PBEsol-1/2 run on wurtzite ZnS (P63mc) finished: PBEsol-1/2 lowest direct band gap minus fundamental band gap = 0.00 eV